1. substitutional Br on one Si site 1.5 Å below the Si-terminated IrSi(011) surface, indices refer to a cell with b < a < c: r²SCAN+rVV10 on rescaled rev-vdW-DF2 geometries (remark: the same calculation in rev-vdW-DF2 missed its lab check on pure metals; metastable, as the impurity lies over 1 eV lower away from the site; reference state: a whole plane shifted sideways, so it may depend on the slab's size) segregation energy (from the like site 4.5 Å deep, negative if this site is favored) 0.04 eV
2. wurtzite GaN doped with 33.3% In on the cation sites, (0001)-oriented film at +3% biaxial strain, single Ga32In16N48 special quasirandom structure: DFT-LDA (remark: not checked against measurements) static permittivity perpendicular to c (at fixed strain) 12.16, static permittivity along c (at fixed strain) 12.88
3. RuAl in Pm-3m, Fe diffusing by the vacancy mechanism, Al-site substitutional–vacancy pair, vacancy also on the Al site: optB86b-vdW on r²SCAN geometries (remark: the same calculation in r2SCAN missed its lab check; the vacancy wasn't relaxed in its final electronic state) activation energy of diffusion at a fixed vacancy concentration 3.79 eV
4. gas-phase reaction Rh(C5Me5)(cod) + NH3 → Rh(NH2)(cod) + C5Me5H, cod: 1,5-cyclooctadiene: transition-state theory on ωB97M-V//PBE0-D3(BJ) (remark: not checked against measurements; the saddle lies below the separated products; the barrier from the reactants' complex may be much higher) log10 of the rate per molecule in s⁻¹ under 100 Pa of the co-reactant (200 °C) -19.4, log10 of the rate per molecule in s⁻¹ under 100 Pa of the co-reactant (300 °C) -15.8, log10 of the rate per molecule in s⁻¹ under 100 Pa of the co-reactant (400 °C) -13.2
5. (OH + H)/Si(100)-(2×1) (one pair per dimer, all OH on one side of the row), C atom (in C6H10; bonded to 2 H and 2 C; one of 2 alike) of reacted 3-hexyne (inserted into a surface Si-Si bond), 0.85 nm⁻² coverage: PBEsol ΔSCF on r²SCAN+rVV10 geometries (remark: other products may be lower) core-level C 1s binding energy (from the vacuum level of the adsorbate-free surface, calibrated to one measured line) 289.35 eV
6. gaseous SeHCl, name: chlorohydridoselenium: ωB97X-D3(BJ) Se-H distance 1.466 Å, Se-Cl distance 2.155 Å, Cl-Se-H angle 95 degrees
7. corundum (Al2O3), substitutional Y impurity at the Al site (YAl): DD-RSH-CAM (remark: the host's gap may be too wide; the carriers may be the host's own) transition level above valence band (+1/0) 1.69 eV, transition level below conduction band (+1/0) 8.29 eV, transition level above valence band (0/-2) 9.50 eV, transition level below conduction band (0/-2) 0.48 eV
8. low-density amorphous InGaZnO4 (4.75 g/cm³), O atom (bonded to 4 In; 3.36 Å from the defect) at interstitial H (charge -1; as H on metal; nearest metals Zn at 1.7 Å, In at 2.2 Å, In at 2.2 Å, Ga at 2.9 Å and In at 3.3 Å): HSE06 on r²SCAN geometries (remark: such values missed their lab check; a learned potential made the glass; usually not the lowest form at this charge; includes a lasting rearrangement of the glass) quadrupole coupling C_Q of ¹⁷O 3.96 MHz
9. an O vacancy in amorphous In-Ga-Zn oxide (In:Ga:Zn = 2:1:3), 162-atom sample no. 2, Fermi level at the conduction band minimum, against ½O2: DD-PBE0 (remark: a learned potential made the glass; not checked against measurements) formation energy at the most stable site (charge +2) 2.48 eV, formation energy at the most stable site (charge 0) 2.57 eV
10. 4H-SiC in P6_3mc, complex of a F interstitial defect and a F interstitial defect (F(i)–F(i)), 4H polytype, charge -1, spin 1/2, about Cs symmetry, nucleus: F with 1 Si at 1.70 Å, part of the defect, 2.21 Å from the atom with the most spin, mean of 2 alike: PBEsol on HSE06 geometries (remark: this charge is never the stable one) net spin on the atom (in its Voronoi cell) 0.047 electrons
11. TiSi2 in Fddd, P trapped at a vacancy of Si, phosphorus with 5 Ti and 9 Si in its coordination shell: r²SCAN Bader charge of P -1.15 e, Bader volume of P 17.5 Å³
12. HfB2 in P6/mmm: r²SCAN bulk modulus 258 GPa [experimental value: bulk modulus 222 GPa]
13. step TiHI3* + H* → TiI3* + H2* on the Al-terminated γ-TiAl(110) surface: RPBE//rev-vdW-DF2 (remark: the saddle is only one stage's, and another may be higher; a lower path, on which other bonds change too, may exist; DFT didn't follow the whole path) activation barrier from the separately adsorbed reactants 1.32 eV
14. Pt(acac)2 adsorbed on Si-terminated PtSi(011) (axes b < a < c), acac: acetylacetonate: rev-vdW-DF2 (remark: this method missed its lab check) adsorption energy (negative if bound) -2.11 eV, formation energy (against Pt(s), CH4(g), H2O(g) and H2(g)) 10.14 eV
15. isolated He⁰–La⁰ atom pair, interaction energy as a fraction of the bare internuclear repulsion, lowest state identified: scalar-relativistic r²SCAN (remark: not checked against measurements; r2SCAN's free La atom has a configuration that isn't the lowest in CCSD(T)) screening function (2 Å apart) 0.000813, screening function (2.2 Å apart) 0.000456, screening function (2.4 Å apart) 0.000300, screening function (2.6 Å apart) 0.000216, screening function (2.8 Å apart) 0.000173, screening function (3 Å apart) 0.000143
16. single Mo adatom on bare CoSi2(111), ending in a Si-Co-Si trilayer: RPBE (remark: the same calculation in r2SCAN+rVV10 missed its lab check on barriers) hopping diffusion barrier in the easiest direction 2.420 eV
17. amorphous In-Ga-Zn-O (In:Ga:Zn = 4:2:3), metal atom (of those within 4 Å) whose 1s level changes most at an O vacancy (charge +2): LAK on r²SCAN geometries (remark: such values missed their lab check; a learned potential made the glass; some sites aren't minima in HSE06; some sites include a lasting rearrangement of the glass) size of the quadrupole coupling C_Q of ⁶⁷Zn (mean over 11 sites where that is Zn) 36.4 MHz, size of the quadrupole coupling C_Q of ⁶⁷Zn (lowest of 11 sites where that is Zn) 12.3 MHz, size of the quadrupole coupling C_Q of ⁶⁷Zn (highest of 11 sites where that is Zn) 60.5 MHz, scatter (1σ) of the size of the quadrupole coupling C_Q of ⁶⁷Zn (over 11 sites where that is Zn) 15.4 MHz, size of the quadrupole coupling C_Q of ⁶⁷Zn (mean over the 3 sites where it's bonded to 3 O) 55.1 MHz, size of the quadrupole coupling C_Q of ⁶⁷Zn (mean over the 8 sites where it's bonded to 4 O) 29.4 MHz
18. C in Fd-3m, B on C's site at the Lomer edge dislocation, Burgers vector 1/2⟨110⟩, line along ⟨110⟩, glide plane (001), core structure: 5/7 ring, one defect per 10.1 Å of line: dielectric-dependent r²SCAN hybrid on r²SCAN geometries (remark: the same calculation in r2SCAN missed its lab check in Si; the crystal between the cell's cores is strongly sheared) binding energy to the dislocation (positive if they attract, charge -1) 1.64 eV
19. clean silicon (001) surface with a 2×1 reconstruction, reaction SiHCl3(g) → SiCl3* + H* (dissociative adsorption) at the two atoms of one dimer (bare Ge and bare Ge), periodic surface cell, 2.36 nm²: transition-state theory on HSE06-D3(BJ)//r²SCAN+rVV10 (remark: r2SCAN+rVV10 missed its lab check on barriers) log10 of the rate of crossing the barrier in s⁻¹ (from the gas at 1 Torr, per free site, 400 °C) 0.4, log10 of the rate of crossing the barrier in s⁻¹ (from the gas at 1 Torr, per free site, 600 °C) 0.7, log10 of the rate of crossing the barrier in s⁻¹ (from the gas at 1 Torr, per free site, 800 °C) 0.8, log10 of the rate of crossing the barrier in s⁻¹ (from the gas at 1 Torr, per free site, 1000 °C) 1.0, log10 of the rate constant of crossing the barrier in s⁻¹ (from the adsorbed state, 400 °C) 7.1, log10 of the rate constant of crossing the barrier in s⁻¹ (from the adsorbed state, 600 °C) 8.2
20. amorphous indium gallium oxide with an atomic In:Ga ratio of 1:1, In atom (bonded to 6 O at 2.10 to 2.37 Å), defect-free, melt-quenched sample 3: r²SCAN (remark: such values missed their lab check, which had only other elements; a learned potential made the glass) quadrupole coupling C_Q of ¹¹⁵In 191 MHz, field-gradient asymmetry η 0.87
21. amorphous indium zinc oxide with an atomic In:Zn ratio of 1:2, O atom (bonded to 1 In and 2 Zn at 1.97 to 2.05 Å), defect-free, melt-quenched sample 2: r²SCAN (remark: such values missed their lab check; a learned potential made the glass; the sign means little, as η is near 1) quadrupole coupling C_Q of ¹⁷O -3.35 MHz, field-gradient asymmetry η 0.93
22. wet-etch step in which aqueous Cl⁻ breaks the Ta-O bond of the Ta2O5 cluster model TaO(OH)2-OTaO(OH)2, 3 added explicit waters, c(etchant) = 1 mol/L, via initial addition of the new group to the metal: B3LYP-D4/C-PCM (remark: this method missed its lab check; the metal has fewer neighbors than in many solids, so may react far more easily than its film; the metal may hold too few waters; ωB97M-V's barriers on metals are below measured ones; forms with a further bridge, which can be much lower, were left out) Gibbs energy rise at 25 °C (between the two points that set ωB97M-V's barrier) 58.0 kJ/mol
23. (Ga,Sc):ZrO2, tetragonal P42/nmc, 6.25% Ga plus 6.25% Sc cation-site substitution with compensating vacancies on 3.12% of O sites, cell and ions relaxed to zero stress, single Zr28Ga2Sc2O62 SQS cell: r²SCAN+rVV10 (remark: not checked against measurements) mean optical permittivity 5.01
24. third transition state in the aqueous cleavage of the Si-Si bond of Si(OH)-Si across the dimer of a nine-atom cage cut from Si(100) and capped with H (a cluster model of silicon) by HF2⁻, 3 further explicit waters, etchant at 1 mol/L, associative path; at this point: H transfer: ωB97M-V/SMD//B3LYP-D4 intrinsic atomic orbital charge on the central Si 1.15 e, intrinsic atomic orbital charge on the leaving Si -0.22 e
25. amorphous In-Ga-Zn-O (In:Ga:Zn = 1:1:4), O atom (bonded to 3 In and 1 Ga; 2.67 Å from the defect) at an O vacancy (charge 0; the missing O was bonded to 1 In, 1 Ga and 1 Zn; nearest metals In at 1.9 Å, Zn at 2.0 Å, Ga at 2.0 Å, Zn at 3.2 Å and Zn at 3.3 Å): LAK on r²SCAN geometries (remark: such values missed their lab check; a learned potential made the glass; it may ionize in a larger cell) quadrupole coupling C_Q of ¹⁷O -3.35 MHz
26. Zr5Sn3Se in P6_3/mcm, r2SCAN-relaxed structure: r²SCAN + spin-orbit coupling + Boltzmann transport with a constant relaxation time (remark: the same calculation in r2SCAN missed its lab check on Hall coefficients for a constant mean free path; the mean Hall coefficient's sign depends on the scattering that is assumed; so anisotropic that a polycrystal's value can lie far from the mean) ordinary weak-field Hall coefficient at 295 K (negative if electron-like) (field along a) 13.1 ×10⁻¹⁰ m³/C, ordinary weak-field Hall coefficient at 295 K (negative if electron-like) (field along c) -2.62 ×10⁻¹⁰ m³/C, ordinary weak-field Hall coefficient at 295 K (negative if electron-like) (averaged over directions) 7.84 ×10⁻¹⁰ m³/C
27. short-circuited metal-insulator-metal stack (metal: Mo(110), insulator: wurtzite AlN(0001)), 8 cation planes thick, bcc Mo strained to fit the film, abrupt single-domain model, polarized from bottom to top, with one N moved from the film's outermost layer into the electrode at the top interface, one per 42 Å², neutral cell, planes counted from the interface that the polarization points away from: r²SCAN+rVV10 (remark: not checked against measurements) density of states at the Fermi level in cation plane 7 0.0060 per eV per cation, density of states at the Fermi level in cation plane 8 0.034 per eV per cation
28. thin melt-quenched SiO2 film on fcc Cu(100), 38×10¹⁸ atoms/m² layer, arithmetic mean of 2 samples, lateral supercell area 102 Å²: r²SCAN (remark: not checked against measurements; a learned potential made the layer) fraction of reflected electrons that keep their in-plane wavevector 0.45, fraction of electrons reflected into another band 0.00
29. adsorbate-free Mo (110) facet, C atom (bonded to 3 C and Ru; C-C 1.43 to 1.50 Å, C-Ru 2.16 Å) of intact adsorbed (2,4-dimethylpentadienyl)(ethylcyclopentadienyl)ruthenium, 0.89 nm⁻² coverage: PBEsol ΔSCF on r²SCAN+rVV10 geometries (remark: its lab check passed, but had no case like this; partly dissociated, with a bond stretched by over 18%) core-level C 1s binding energy (from the Fermi level, calibrated to one measured line) 284.66 eV
30. gaseous HfCl3(NHMe)⁻, doublet, anion of: trichloro(methylamido)hafnium: ωB97X-D3(BJ) zero-point energy 1.533 eV
31. c-In2O3, Au interstitial defect (Au(i)): r²SCAN (remark: this charge state isn't settled) Bader charge of the Au atom (defect charge +3) 0.88 e
32. amorphous In-Ga-Zn-O (In:Ga:Zn = 3:2:1), O atom (neighbours Ga at 1.86 Å (which has 3 O), In at 2.05 Å (6 O), In at 2.26 Å (6 O); 3.06 Å from the defect) at an O vacancy holding two H (charge +1; as H2; the missing O was bonded to 2 In, 1 Ga and 1 Zn; nearest metals Ga at 2.0 Å, Zn at 2.6 Å, In at 2.8 Å, In at 3.1 Å and In at 3.6 Å): LAK on r²SCAN geometries (remark: a learned potential made the glass; it may ionize in a larger cell; this form is never the stable one in HSE06) net s spin on the atom (in its PAW sphere) 0.008 electrons, net p spin on the atom (in its PAW sphere) 0.051 electrons